Relaxed structures from a DFT study of interstitial H in amorphous In-Ga-Mg oxide (In:Ga:Mg = 1:1:1)

They can include metastable forms and reference structures, such as a clean host or a free molecule. Learned potentials proposed many of the starting structures, and made any amorphous part.

A periodic cell (Ga22HIn22Mg22O88, charge +1), relaxed in r2SCAN:
155
Lattice="12.4288 0 0 0 12.4288 0 0 0 12.4288" pbc="T T T"
O 6.743 8.895 0.101
In 1.99 0.069 0.3
O 5.26 6.156 0.265
Ga 1.284 4.468 0.397
O 8.374 1.694 0.475
In 6.703 4.591 0.511
O 8.339 5.851 0.507
O 5.696 2.814 0.624
O 2.103 6.317 0.607
O 8.315 11.394 0.564
Mg 6.619 0.953 0.688
Ga 9.573 0.355 0.75
O 0.145 2.733 0.764
Ga 11.378 6.86 0.833
In 1.96 8.634 0.792
Ga 8.361 9.554 0.836
O 3.291 1.576 0.91
Ga 10.974 3.771 0.988
O 12.322 8.44 1.033
O 12.119 5.226 1.288
In 5.159 7.971 1.438
O 4.612 10.064 1.48
O 2.182 4.127 2.057
O 11.026 10.849 2.128
O 1.257 0.31 2.26
O 5.784 0.325 2.344
O 10.361 0.986 2.354
O 3.158 7.914 2.382
O 10.054 3.989 2.543
Ga 2.477 5.98 2.487
O 8.659 8.793 2.47
O 6.999 4.798 2.603
In 8.275 6.574 2.553
O 10.561 6.885 2.571
In 1.062 2.402 2.679
In 4.101 1.445 2.823
In 11.136 8.931 2.842
Ga 5.234 11.069 2.807
Ga 9.532 2.395 3.197
O 6.247 7.508 3.15
O 7.791 1.835 3.323
O 1.095 6.639 3.486
Ga 10.679 12.024 3.53
Ga 6.815 3.35 3.596
In 11.877 5.431 3.721
O 3.92 5.627 3.657
O 3.645 11.7 3.669
O 0.603 9.504 3.866
In 1.366 11.46 3.877
O 6.503 10.69 4.038
O 5.134 2.799 4.094
O 0.023 3.474 4.108
O 2.587 2.053 4.176
Mg 2.182 8.178 4.189
Mg 8.26 9.687 4.156
Mg 7.47 0.081 4.268
Ga 4.988 6.948 4.405
O 9.183 11.473 4.45
O 8.501 6.331 4.633
H 3.915 11.9 4.609
O 12.009 0.098 4.724
In 3.417 3.979 4.844
O 10.19 8.956 4.831
O 10.01 2.191 4.97
O 4.2 8.53 4.98
O 7.314 3.55 5.44
Ga 9.767 7.265 5.479
Mg 5.817 9.626 5.542
Mg 11.826 2.345 5.553
O 11.5 6.602 5.587
Mg 12.248 8.67 5.618
O 4.619 0.315 5.926
Mg 7.375 5.404 5.886
O 5.567 6.074 5.948
O 2.029 11.63 5.865
O 2.143 5.094 5.98
O 7.491 0.921 6.116
Mg 2.714 1.145 6.05
Ga 8.66 2.422 6.106
O 1.61 8.246 6.13
In 5.701 2.128 6.188
O 7.687 9.643 6.274
In 9.577 10.498 6.508
O 3.783 2.839 6.67
Mg 3.243 9.076 6.723
In 0.157 11.929 6.72
O 0.9 1.708 6.845
O 11.645 10.03 6.932
O 11.503 3.838 6.974
Mg 1.96 6.646 7.124
In 1.159 3.847 7.226
O 4.871 10.064 7.187
O 9.505 7.282 7.285
Ga 4.682 11.834 7.505
Mg 11.195 6.131 7.641
O 7.733 5.134 7.783
Ga 5.181 6.397 7.763
O 3.649 7.422 7.836
O 9.748 12.081 7.771
O 9.031 2.583 7.89
O 6.262 2.371 8.246
In 7.92 0.701 8.286
Ga 8.135 6.821 8.357
O 6.475 7.634 8.377
Mg 6.533 9.746 8.406
Ga 10.633 3.3 8.534
O 0.88 5.645 8.485
O 3.48 0.117 8.713
Mg 4.184 3 8.676
O 6.133 11.965 8.738
O 0.323 12.056 8.747
O 5.13 4.832 8.769
Mg 12.356 9.466 8.765
Ga 6.83 4.01 8.935
Mg 0.953 1.548 9.037
O 2.19 3.212 8.985
O 11.536 7.708 9.067
O 1.94 9.541 9.083
O 10.477 5.004 9.252
O 11.479 1.988 9.511
Mg 10.744 12.293 9.583
In 3.468 8.307 9.783
O 8.071 9.758 9.87
In 1.969 11.448 9.91
Ga 2.002 4.774 9.95
O 5.29 9.32 10.041
Mg 12.022 6.07 10.111
Ga 4.866 0.284 10.19
O 8.778 0.591 10.182
O 8.442 7.032 10.163
O 11.263 10.328 10.229
O 3.018 6.308 10.259
In 9.982 8.598 10.304
O 4.556 2.071 10.435
O 7.626 3.939 10.632
Mg 6.924 8.257 10.616
Mg 7.891 11.448 10.944
O 1.226 0.86 10.961
Mg 8.723 2.313 11.144
O 0.588 4.685 11.105
In 9.303 5.303 11.083
O 3.551 11.687 11.28
Mg 11.939 1.899 11.469
O 6.11 12.152 11.534
O 10.851 6.685 11.559
O 10.271 3.435 11.777
O 3.089 4.168 11.763
In 5.031 10.293 11.887
O 10.976 0.152 11.993
Ga 3.605 6.036 11.964
O 3.635 8.398 11.973
Ga 4.121 2.684 12.097
O 9.896 9.149 12.354
O 1.268 10.533 12.397
In 11.562 10.513 12.371

A periodic cell (Ga22HIn22Mg22O88, charge +1), relaxed in HSE06:
155
Lattice="12.4288 0 0 0 12.4288 0 0 0 12.4288" pbc="T T T"
O 6.736 8.885 0.093
O 1.243 10.546 0.054
In 1.986 0.076 0.304
O 5.234 6.164 0.285
Ga 1.269 4.478 0.395
O 8.343 1.674 0.462
O 8.312 5.845 0.519
Mg 6.574 0.982 0.639
O 5.687 2.846 0.566
In 6.671 4.619 0.555
O 2.1 6.319 0.615
O 8.315 11.365 0.551
Ga 9.537 0.343 0.75
O 0.139 2.733 0.759
Ga 11.372 6.844 0.838
In 1.955 8.638 0.8
Ga 8.36 9.531 0.827
O 3.288 1.588 0.891
Ga 10.967 3.762 0.988
O 12.331 8.409 1.035
O 12.108 5.214 1.296
In 5.157 7.981 1.439
O 4.651 10.063 1.487
O 2.169 4.135 2.047
O 11.038 10.813 2.138
O 1.288 0.345 2.273
O 5.729 0.36 2.269
O 10.329 0.949 2.357
O 3.159 7.914 2.374
O 10.037 3.947 2.528
Ga 2.476 5.981 2.487
O 8.636 8.767 2.457
O 7.007 4.776 2.629
In 8.274 6.573 2.563
O 10.575 6.883 2.581
In 1.057 2.429 2.678
In 4.079 1.465 2.812
In 11.211 8.91 2.849
Ga 5.254 11.111 2.789
O 6.243 7.469 3.123
Ga 9.535 2.368 3.209
O 7.794 1.811 3.355
O 1.102 6.645 3.492
Ga 10.7 12 3.521
Ga 6.82 3.326 3.615
In 11.889 5.45 3.735
O 3.903 5.625 3.675
O 3.665 11.722 3.668
O 0.655 9.519 3.862
In 1.387 11.478 3.867
O 6.527 10.733 4.015
O 5.134 2.791 4.1
O 0.002 3.489 4.095
Mg 8.296 9.695 4.124
O 2.59 2.092 4.168
Mg 2.204 8.181 4.175
Mg 7.523 0.072 4.319
Ga 5.008 6.928 4.395
O 9.218 11.465 4.464
O 8.525 6.333 4.633
H 3.931 11.919 4.605
O 12.021 0.068 4.718
O 10.257 8.949 4.805
In 3.43 3.983 4.866
O 10.014 2.182 4.982
O 4.252 8.524 4.957
O 7.319 3.544 5.453
Ga 9.782 7.282 5.473
Mg 5.876 9.626 5.513
Mg 11.827 2.376 5.56
O 11.511 6.602 5.598
Mg 12.285 8.68 5.622
O 2.042 11.671 5.841
O 4.62 0.327 5.936
Mg 7.391 5.406 5.876
O 5.583 6.077 5.947
Mg 2.717 1.171 6.037
O 2.152 5.081 6.005
O 7.495 0.922 6.137
Ga 8.664 2.418 6.115
O 1.653 8.251 6.121
In 5.706 2.123 6.195
O 7.758 9.586 6.158
In 9.597 10.491 6.488
O 3.801 2.844 6.673
Mg 3.331 9.012 6.675
In 0.193 11.927 6.707
O 0.903 1.728 6.838
O 11.663 10.041 6.929
O 11.507 3.836 6.991
Mg 1.964 6.648 7.124
In 1.147 3.86 7.243
O 4.912 10.061 7.156
O 9.509 7.286 7.276
Ga 4.683 11.824 7.492
Mg 11.187 6.151 7.655
O 7.733 5.153 7.774
Ga 5.199 6.401 7.763
O 3.659 7.418 7.848
O 9.694 12.03 7.793
O 9.04 2.571 7.893
O 6.27 2.375 8.242
In 7.911 0.696 8.298
Ga 8.141 6.834 8.352
O 6.484 7.646 8.368
Ga 10.625 3.307 8.546
O 0.874 5.665 8.489
Mg 6.482 9.751 8.468
O 3.48 0.063 8.716
Mg 4.186 3.022 8.674
O 6.125 11.958 8.73
O 0.318 12.069 8.727
O 5.147 4.836 8.76
Mg 12.333 9.475 8.784
Ga 6.846 4.012 8.92
Mg 0.929 1.558 9.041
O 2.18 3.23 8.987
O 11.509 7.723 9.091
O 1.891 9.533 9.173
O 10.467 5.01 9.255
O 11.468 1.993 9.522
Mg 10.721 12.282 9.567
In 3.435 8.307 9.796
O 8.05 9.758 9.882
In 1.956 11.46 9.902
Ga 1.987 4.795 9.951
Mg 11.992 6.077 10.121
O 5.261 9.3 10.055
Ga 4.841 0.267 10.182
O 8.763 0.591 10.185
O 8.44 7.038 10.159
O 11.244 10.341 10.236
O 3.029 6.309 10.261
In 9.965 8.609 10.314
O 4.522 2.052 10.416
O 7.648 3.938 10.6
Mg 6.919 8.254 10.623
O 1.206 0.835 10.963
Mg 7.881 11.448 10.95
Mg 8.714 2.315 11.147
O 0.585 4.72 11.109
In 9.279 5.302 11.09
O 3.528 11.673 11.287
Mg 11.917 1.869 11.479
O 6.088 12.137 11.517
O 10.823 6.666 11.577
O 10.252 3.436 11.784
O 3.074 4.176 11.755
In 5.015 10.288 11.891
O 10.955 0.144 12.015
Ga 3.59 6.037 11.97
O 3.611 8.411 11.979
Ga 4.102 2.692 12.071
O 9.904 9.149 12.349
In 11.55 10.523 12.376

A periodic cell (Ga22HIn22Mg22O88, charge -1), relaxed in r2SCAN:
155
Lattice="12.4288 0 0 0 12.4288 0 0 0 12.4288" pbc="T T T"
O 6.842 8.778 0.032
Ga 1.318 4.574 0.41
O 5.226 6.213 0.351
O 8.253 1.632 0.494
O 8.335 5.838 0.542
In 6.652 4.624 0.565
In 1.964 12.316 0.568
O 0.194 2.827 0.746
O 2.058 6.421 0.662
Ga 9.53 0.341 0.78
Mg 6.772 0.432 0.792
O 3.059 1.686 0.934
O 5.408 3.003 0.887
Ga 11.51 6.917 0.874
Ga 8.319 9.581 0.855
O 8.219 11.429 0.926
Ga 11.029 3.795 1.004
In 2.025 8.926 0.972
O 12.354 8.534 1.084
O 12.161 5.26 1.341
In 5.322 7.966 1.594
O 5.202 10.043 1.6
O 2.301 4.203 2.038
O 2.444 10.729 1.969
O 11.078 10.882 2.132
O 5.551 0.352 2.3
O 0.893 0.466 2.314
O 10.338 1.008 2.351
O 3.301 7.896 2.431
O 10.079 4.012 2.539
Ga 2.59 6.049 2.506
O 8.717 8.776 2.468
In 4.349 1.975 2.562
In 1.19 2.471 2.648
O 7.061 4.827 2.634
In 8.387 6.552 2.586
O 10.641 6.898 2.613
In 11.117 8.972 2.883
Ga 5.017 11.159 3.009
Ga 9.56 2.421 3.197
O 6.388 7.506 3.316
O 7.813 1.863 3.361
O 1.206 6.649 3.543
Ga 10.768 12.075 3.525
Ga 6.949 3.438 3.707
O 4.014 5.639 3.717
In 1.386 11.376 3.668
In 11.983 5.458 3.757
O 0.517 9.447 3.949
O 6.57 10.827 4.041
O 2.799 2.096 4.069
O 0.147 3.508 4.129
Mg 8.227 9.705 4.136
H 3.893 11.261 4.067
O 5.273 2.913 4.213
Mg 2.237 8.227 4.222
Mg 7.569 0.102 4.321
Ga 5.055 6.964 4.505
O 9.268 11.475 4.453
O 8.62 6.226 4.654
O 12.008 0.15 4.794
In 3.492 4.012 4.912
O 10.149 8.941 4.88
O 10.107 2.3 4.953
O 4.254 8.542 5.038
Mg 11.95 2.273 5.516
O 7.436 3.624 5.521
Ga 9.819 7.24 5.498
Mg 5.771 9.826 5.504
O 11.569 6.614 5.628
O 2.109 11.614 5.634
Mg 12.294 8.644 5.653
Mg 2.888 1.061 5.879
O 2.196 5.104 6.034
Mg 7.468 5.462 5.993
O 5.63 6.049 6.028
O 7.623 1.02 6.107
Ga 8.797 2.517 6.125
O 4.766 0.337 6.19
O 1.666 8.26 6.171
In 5.783 2.153 6.257
O 7.703 9.654 6.283
In 9.641 10.537 6.457
O 3.834 2.852 6.707
In 0.327 11.893 6.676
O 1.069 1.675 6.806
Mg 3.295 9.098 6.767
O 11.706 10.038 6.921
O 11.607 3.787 7.027
Mg 1.998 6.656 7.161
O 4.921 10.059 7.241
In 1.268 3.791 7.257
O 9.505 7.105 7.289
Mg 11.27 6.07 7.653
Ga 4.928 11.816 7.731
O 9.864 12.106 7.735
Ga 5.205 6.363 7.827
O 9.145 2.617 7.915
O 7.719 5.058 7.894
O 3.701 7.416 7.855
In 8.068 0.749 8.21
Mg 6.719 9.632 8.204
O 6.292 2.336 8.342
O 6.532 7.56 8.446
O 0.916 5.638 8.501
Ga 8.193 6.721 8.45
Ga 10.745 3.289 8.606
O 6.588 11.722 8.611
Mg 4.206 2.954 8.729
Mg 12.38 9.487 8.744
O 0.446 12.048 8.725
O 5.109 4.804 8.849
O 1.986 9.573 9.022
O 3.704 12.417 8.982
Mg 1.042 1.502 9.119
O 2.231 3.21 9.068
Ga 6.798 3.981 9.059
O 11.552 7.717 9.054
O 10.523 4.994 9.308
O 11.564 1.959 9.576
Mg 10.779 12.292 9.562
O 8.146 9.63 9.729
In 3.503 8.381 9.771
Ga 2.043 4.821 10.003
Mg 12.045 6.124 10.137
O 5.336 9.337 10.065
In 1.887 11.358 10.136
O 8.797 0.578 10.166
O 8.494 6.978 10.229
O 11.233 10.354 10.152
O 3.011 6.412 10.28
In 9.999 8.607 10.293
Mg 7.638 11.422 10.381
Ga 4.64 0.33 10.566
O 4.551 2.14 10.59
Mg 6.949 8.227 10.556
O 7.582 3.932 10.757
O 1.296 0.821 11.07
O 0.593 4.769 11.124
Mg 8.681 2.27 11.2
In 9.348 5.287 11.174
O 6.118 12.061 11.483
Mg 12.021 1.818 11.551
O 10.887 6.731 11.621
O 3.527 11.618 11.566
O 3.061 4.328 11.746
O 10.233 3.415 11.836
O 10.925 0.159 12.02
Ga 3.561 6.304 12.023
O 3.605 8.452 12.019
In 5.059 10.18 11.981
O 1.13 10.507 12.001
Ga 3.945 2.803 12.174
O 9.837 9.264 12.307
In 11.513 10.526 12.335

A periodic cell (Ga22HIn22Mg22O88, charge -1), relaxed in HSE06:
155
Lattice="12.4288 0 0 0 12.4288 0 0 0 12.4288" pbc="T T T"
O 6.835 8.787 0.021
Ga 1.309 4.575 0.407
O 5.198 6.233 0.364
O 8.22 1.605 0.48
In 6.614 4.666 0.624
O 8.3 5.84 0.557
In 1.97 12.325 0.58
O 0.186 2.827 0.74
O 2.051 6.411 0.668
Ga 9.507 0.341 0.786
Mg 6.766 0.381 0.777
O 3.077 1.683 0.925
O 5.377 3.056 0.895
Ga 11.514 6.908 0.882
Ga 8.317 9.567 0.851
O 8.221 11.411 0.94
Ga 11.025 3.794 1.001
In 2.018 8.947 0.977
O 12.365 8.517 1.093
O 12.156 5.253 1.348
In 5.301 7.981 1.587
O 5.187 10.047 1.578
O 2.284 4.202 2.03
O 2.434 10.737 1.974
O 11.095 10.861 2.151
O 5.533 0.36 2.27
O 0.918 0.485 2.325
O 10.322 0.986 2.357
O 3.288 7.894 2.422
O 10.075 3.987 2.532
Ga 2.581 6.044 2.503
O 8.71 8.765 2.464
In 4.351 1.985 2.554
In 8.384 6.561 2.598
O 10.651 6.899 2.624
In 1.186 2.487 2.651
O 7.079 4.819 2.668
In 11.155 8.958 2.893
Ga 5.039 11.166 2.992
Ga 9.577 2.409 3.211
O 6.374 7.478 3.273
O 7.83 1.854 3.376
Ga 10.777 12.064 3.527
O 1.21 6.643 3.552
Ga 6.958 3.418 3.72
O 3.999 5.632 3.723
In 1.388 11.382 3.664
In 11.993 5.465 3.766
O 0.54 9.449 3.954
O 6.595 10.839 4.021
O 2.809 2.128 4.058
O 0.126 3.512 4.117
Mg 8.26 9.722 4.123
H 3.922 11.238 4.067
O 5.281 2.898 4.215
Mg 2.243 8.224 4.206
Mg 7.598 0.102 4.338
Ga 5.069 6.946 4.484
O 9.285 11.474 4.465
O 8.619 6.262 4.663
O 12.007 0.133 4.802
In 3.507 4.011 4.925
O 10.178 8.945 4.875
O 10.112 2.293 4.967
O 4.293 8.533 5.009
Mg 11.955 2.28 5.519
O 7.445 3.621 5.526
Ga 9.834 7.254 5.507
Mg 5.802 9.833 5.481
O 11.577 6.616 5.635
O 2.113 11.649 5.604
Mg 12.325 8.652 5.661
Mg 2.895 1.08 5.868
Mg 7.47 5.462 5.977
O 5.637 6.052 6.017
O 7.624 1.024 6.113
Ga 8.799 2.515 6.132
O 2.204 5.083 6.051
O 4.759 0.341 6.206
O 1.701 8.257 6.162
In 5.785 2.14 6.262
O 7.731 9.66 6.261
In 9.662 10.541 6.447
O 3.857 2.859 6.705
Mg 3.368 9.034 6.722
In 0.361 11.895 6.673
O 1.077 1.689 6.794
O 11.726 10.048 6.922
O 11.612 3.776 7.043
Mg 2.004 6.647 7.155
O 4.945 10.051 7.214
In 1.257 3.793 7.267
O 9.525 7.127 7.295
Mg 11.275 6.088 7.672
Ga 4.926 11.8 7.729
O 9.838 12.083 7.747
Ga 5.226 6.366 7.818
O 9.151 2.607 7.916
O 7.731 5.072 7.874
O 3.709 7.403 7.857
In 8.066 0.748 8.21
Mg 6.746 9.629 8.172
O 6.301 2.341 8.332
Ga 8.21 6.725 8.445
O 6.552 7.565 8.421
O 0.907 5.653 8.5
Ga 10.739 3.293 8.616
O 6.595 11.714 8.588
Mg 4.213 2.978 8.728
O 0.457 12.059 8.713
O 5.135 4.809 8.834
Mg 12.365 9.493 8.761
Ga 6.822 3.983 9.037
O 3.708 12.37 8.992
Mg 1.033 1.508 9.133
O 2.228 3.227 9.063
O 11.536 7.73 9.087
O 1.944 9.56 9.097
O 10.512 4.997 9.312
O 11.559 1.963 9.587
Mg 10.762 12.292 9.55
O 8.142 9.631 9.722
In 3.478 8.373 9.769
Ga 2.027 4.836 10.001
O 5.309 9.305 10.066
O 8.78 0.579 10.162
Mg 12.011 6.125 10.155
O 8.492 6.987 10.224
O 11.22 10.369 10.156
In 1.86 11.357 10.157
O 3.023 6.407 10.276
In 9.987 8.621 10.298
Mg 7.621 11.421 10.356
Mg 6.945 8.238 10.542
Ga 4.617 0.321 10.57
O 4.533 2.128 10.588
O 7.6 3.934 10.724
O 1.288 0.815 11.075
O 0.588 4.792 11.125
Mg 8.663 2.272 11.204
In 9.316 5.289 11.186
O 6.1 12.035 11.465
Mg 12.013 1.796 11.56
O 10.859 6.713 11.646
O 3.511 11.609 11.573
O 3.045 4.33 11.741
O 10.203 3.427 11.849
O 10.905 0.159 12.037
Ga 3.541 6.31 12.024
O 3.572 8.458 12.02
In 5.041 10.167 11.962
O 1.102 10.535 12.032
Ga 3.939 2.813 12.166
O 9.838 9.274 12.301
In 11.495 10.543 12.337

A periodic cell (Ga22HIn22Mg22O88, charge +1), relaxed in r2SCAN:
155
Lattice="12.4288 0 0 0 12.4288 0 0 0 12.4288" pbc="T T T"
O 6.801 8.818 0.044
O 5.278 6.134 0.309
In 1.931 0.119 0.409
O 8.348 1.637 0.412
Ga 1.292 4.531 0.414
O 8.348 11.332 0.421
In 6.732 4.571 0.531
O 8.377 5.812 0.516
O 2.105 6.378 0.621
Ga 9.563 0.312 0.68
O 5.704 2.812 0.692
Mg 6.599 0.946 0.751
O 0.181 2.793 0.752
Ga 11.391 6.907 0.818
In 2.005 8.654 0.793
Ga 8.396 9.512 0.772
Ga 10.999 3.799 0.98
O 3.226 1.642 1.054
O 12.366 8.46 1.056
O 12.125 5.268 1.295
In 5.274 7.942 1.468
O 4.786 9.99 1.477
O 2.194 4.204 2.087
O 11.042 10.852 2.116
O 1.002 0.403 2.243
O 10.303 0.964 2.299
O 5.799 0.276 2.431
O 3.231 7.936 2.379
O 8.684 8.781 2.427
O 10.001 4 2.474
Ga 2.533 6.034 2.502
O 6.986 4.798 2.625
In 8.341 6.528 2.561
O 10.602 6.906 2.582
In 1.092 2.475 2.67
In 11.155 8.95 2.853
Ga 5.079 11.042 2.887
In 4.046 1.296 2.964
Ga 9.508 2.403 3.122
O 6.351 7.487 3.189
O 7.771 1.853 3.276
O 3.414 11.687 3.389
O 1.162 6.712 3.506
Ga 10.654 12.042 3.502
Ga 6.758 3.335 3.592
In 11.951 5.51 3.718
O 3.972 5.635 3.674
In 1.327 11.494 3.78
O 0.636 9.524 3.884
O 6.458 10.671 4.036
O 5.106 2.743 4.139
O 0.001 3.544 4.062
Mg 8.219 9.675 4.089
Mg 7.399 0.075 4.158
O 2.531 2.08 4.234
Mg 2.264 8.239 4.176
Ga 5.084 6.914 4.417
O 9.144 11.463 4.395
O 8.603 6.262 4.63
O 11.989 0.045 4.721
In 3.432 3.991 4.849
O 10.174 8.965 4.817
O 10.035 2.205 4.893
O 4.296 8.502 4.97
O 7.296 3.536 5.43
Mg 11.825 2.463 5.527
Ga 9.815 7.268 5.474
O 11.576 6.669 5.597
Mg 12.337 8.682 5.625
Mg 5.84 9.68 5.557
O 2.103 5.089 5.947
Mg 7.447 5.378 5.887
O 1.871 11.771 5.891
O 7.518 0.912 6.048
Ga 8.668 2.413 6.011
O 5.634 6.043 5.968
Mg 2.732 1.206 6.073
O 1.722 8.293 6.146
O 4.579 0.33 6.162
In 5.702 2.104 6.238
H 2.549 11.147 6.165
O 7.712 9.614 6.291
In 9.602 10.467 6.436
O 3.781 2.894 6.712
Mg 3.459 8.845 6.729
In 12.261 12.058 6.808
O 0.866 1.721 6.853
O 11.675 9.999 6.927
O 11.535 3.899 6.966
Mg 1.957 6.627 7.11
O 4.88 10.041 7.207
In 1.206 3.835 7.258
O 9.518 7.206 7.27
Mg 11.226 6.1 7.622
O 10.055 12.143 7.594
Ga 4.916 11.809 7.682
O 9.087 2.561 7.8
O 7.745 5.07 7.791
Ga 5.255 6.313 7.79
O 3.694 7.294 7.862
In 8.073 0.67 8.177
O 6.273 2.295 8.301
Mg 6.691 9.682 8.322
Ga 8.184 6.74 8.379
O 6.524 7.576 8.402
Ga 10.663 3.291 8.506
O 0.924 5.63 8.495
O 6.553 11.723 8.564
Mg 4.214 2.989 8.738
O 5.177 4.78 8.82
Mg 12.397 9.449 8.753
O 0.425 12.041 8.773
O 3.681 12.383 8.946
O 2.214 3.19 9.024
Ga 6.866 3.94 8.955
O 11.565 7.688 9.041
Mg 0.988 1.526 9.083
O 10.496 4.982 9.246
O 1.945 9.497 9.205
O 11.512 1.988 9.499
Mg 10.825 12.284 9.666
In 3.524 8.286 9.777
O 8.166 9.678 9.84
Ga 2.038 4.77 9.982
O 5.339 9.323 10.021
O 8.874 0.544 10.094
Mg 12.049 6.06 10.094
In 1.938 11.368 10.089
O 8.481 6.972 10.173
O 11.306 10.31 10.225
O 3.068 6.292 10.269
In 10.026 8.561 10.295
Ga 4.662 0.365 10.495
O 4.469 2.152 10.579
O 7.672 3.889 10.635
Mg 6.96 8.214 10.567
Mg 7.831 11.443 10.771
O 1.252 0.864 11.006
Mg 8.757 2.26 11.105
O 0.605 4.699 11.108
In 9.34 5.26 11.093
Mg 11.956 1.941 11.477
O 10.886 6.659 11.547
O 3.506 11.677 11.533
O 6.095 12.165 11.505
O 10.3 3.392 11.773
O 3.073 4.226 11.838
In 5.079 10.242 11.891
O 11.005 0.151 11.953
Ga 3.621 6.104 11.995
O 3.668 8.378 11.96
Ga 4.076 2.764 12.27
O 9.968 9.065 12.364
In 11.564 10.494 12.375
O 1.261 10.553 12.381

A periodic cell (Ga22HIn22Mg22O88, charge +1), relaxed in HSE06:
155
Lattice="12.4288 0 0 0 12.4288 0 0 0 12.4288" pbc="T T T"
O 6.793 8.813 0.029
O 1.244 10.558 0.024
O 5.25 6.144 0.337
In 1.928 0.119 0.41
O 8.327 1.611 0.394
Ga 1.286 4.534 0.414
O 8.348 11.309 0.409
O 8.346 5.802 0.534
In 6.695 4.601 0.593
O 2.105 6.376 0.629
Ga 9.538 0.297 0.676
Mg 6.571 0.961 0.728
O 0.179 2.791 0.749
O 5.703 2.836 0.652
Ga 11.389 6.891 0.825
In 2.001 8.654 0.797
Ga 8.394 9.493 0.762
O 3.25 1.623 1.034
Ga 10.998 3.792 0.976
O 12.373 8.432 1.058
O 12.12 5.258 1.306
In 5.267 7.957 1.465
O 4.808 9.998 1.468
O 2.183 4.204 2.08
O 11.044 10.814 2.121
O 1.035 0.427 2.258
O 10.276 0.925 2.303
O 5.782 0.298 2.406
O 3.229 7.939 2.37
O 8.65 8.76 2.417
O 9.994 3.958 2.459
Ga 2.534 6.031 2.501
In 8.331 6.542 2.571
O 10.612 6.909 2.592
In 1.084 2.494 2.677
O 6.988 4.788 2.665
In 11.221 8.931 2.865
Ga 5.088 11.064 2.87
In 4.035 1.303 2.958
Ga 9.517 2.376 3.13
O 6.332 7.462 3.165
O 7.779 1.845 3.302
O 3.425 11.699 3.389
O 1.172 6.712 3.511
Ga 10.657 12.008 3.494
Ga 6.764 3.318 3.618
In 11.963 5.528 3.724
O 3.955 5.628 3.691
In 1.344 11.5 3.779
O 0.671 9.528 3.885
O 6.462 10.687 4.023
O 5.109 2.732 4.15
O 12.418 3.562 4.056
Mg 8.234 9.682 4.071
Mg 7.417 0.071 4.177
O 2.537 2.106 4.227
Mg 2.279 8.236 4.172
Ga 5.087 6.902 4.408
O 9.15 11.456 4.4
O 8.606 6.284 4.632
O 11.989 12.409 4.715
O 10.205 8.966 4.801
O 10.044 2.202 4.903
In 3.441 3.988 4.868
O 4.316 8.497 4.953
O 7.3 3.533 5.445
Mg 11.817 2.52 5.546
Ga 9.827 7.28 5.473
Mg 5.864 9.677 5.539
O 11.583 6.675 5.597
Mg 12.364 8.689 5.635
Mg 7.452 5.383 5.875
O 1.876 11.79 5.884
Ga 8.669 2.407 6.012
O 2.117 5.077 5.972
O 5.644 6.054 5.964
O 7.519 0.913 6.055
Mg 2.728 1.226 6.069
O 1.747 8.29 6.144
O 4.57 0.34 6.179
In 5.702 2.094 6.247
H 2.558 11.181 6.163
O 7.74 9.604 6.255
In 9.616 10.465 6.416
O 3.794 2.895 6.714
Mg 3.494 8.826 6.705
O 0.854 1.746 6.838
In 12.263 12.057 6.798
O 11.684 9.999 6.931
O 11.537 3.919 6.991
Mg 1.971 6.628 7.112
O 4.898 10.036 7.183
In 1.197 3.85 7.275
O 9.529 7.212 7.266
Mg 11.225 6.114 7.635
O 10.055 12.125 7.584
Ga 4.924 11.798 7.674
O 9.098 2.548 7.794
O 7.753 5.083 7.775
Ga 5.27 6.322 7.787
O 3.705 7.3 7.869
In 8.085 0.66 8.174
O 6.279 2.3 8.291
Mg 6.694 9.68 8.318
Ga 8.197 6.743 8.375
O 6.54 7.582 8.39
Ga 10.651 3.302 8.52
O 0.922 5.651 8.501
O 6.567 11.717 8.533
Mg 4.217 3.01 8.736
O 5.197 4.785 8.804
Mg 12.384 9.447 8.769
O 0.43 12.063 8.755
Ga 6.883 3.941 8.932
O 3.692 12.341 8.95
O 2.206 3.21 9.026
Mg 0.968 1.544 9.091
O 11.546 7.696 9.071
O 10.484 4.988 9.254
O 1.919 9.497 9.253
O 11.504 1.999 9.51
Mg 10.819 12.276 9.657
In 3.506 8.288 9.78
O 8.165 9.681 9.838
Ga 2.027 4.794 9.981
O 5.322 9.31 10.02
O 8.871 0.537 10.086
Mg 12.016 6.061 10.109
In 1.941 11.387 10.063
O 8.479 6.978 10.17
O 11.302 10.319 10.229
O 3.086 6.293 10.269
In 10.014 8.571 10.301
Ga 4.644 0.354 10.498
O 4.443 2.137 10.566
O 7.702 3.88 10.591
Mg 6.959 8.224 10.555
Mg 7.83 11.44 10.778
O 1.238 0.843 11.008
Mg 8.751 2.257 11.103
O 0.608 4.733 11.114
In 9.31 5.257 11.103
Mg 11.936 1.916 11.489
O 3.487 11.663 11.527
O 6.078 12.15 11.492
O 10.854 6.636 11.57
O 10.287 3.391 11.779
O 3.066 4.23 11.838
In 5.067 10.234 11.881
O 10.99 0.14 11.967
Ga 3.61 6.106 11.999
O 3.647 8.386 11.958
Ga 4.067 2.767 12.251
O 9.973 9.071 12.354
In 11.56 10.496 12.376
